First-principles data

- Ra2CaPaO6 (C2/m): DFT-r2SCAN nearest neighbours (Pa–O) 2.15 Å, nearest neighbours (Ca–O) 2.32 Å, nearest neighbours (Ra–O) 2.83 Å
- Zr3Cu4P2 (P-62m, hexagonal): DFT-r2SCAN nearest neighbours (Cu–P) 2.42 Å, nearest neighbours (Cu–Cu) 2.50 Å, nearest neighbours (Zr–Cu) 2.61 Å
- Cs2RaZn3F12 (R-3m, rhombohedral): DFT-r2SCAN nearest neighbours (Zn–F) 1.87 Å, nearest neighbours (Ra–F) 2.75 Å, nearest neighbours (Cs–F) 2.91 Å
- C2H9N5O7 (P-1): r²SCAN+rVV10 nearest neighbours (H–O) 1.00 Å, nearest neighbours (H–N) 1.02 Å, nearest neighbours (C–H) 1.09 Å, nearest neighbours (O–N) 1.24 Å, nearest neighbours (C–N) 1.28 Å
- CsAgBiF6 (P1): DFT-r2SCAN nearest neighbours (Ag–F) 2.05 Å, nearest neighbours (Bi–F) 2.10 Å, nearest neighbours (Cs–F) 2.89 Å
- Mn2TeS6 (C2/m, monoclinic): r²SCAN+rVV10 nearest neighbours (Mn–S) 2.32 Å, nearest neighbours (Te–S) 2.61 Å
- ScPtGa5 (P4/mmm, tetragonal): DFT-r2SCAN nearest neighbours (Pt–Ga) 2.56 Å, nearest neighbours (Ga–Ga) 2.82 Å, nearest neighbours (Sc–Ga) 2.86 Å
- Rb6OBr4 (R-3c, rhombohedral): r²SCAN+rVV10 nearest neighbours (Rb–O) 2.71 Å, nearest neighbours (Rb–Br) 3.36 Å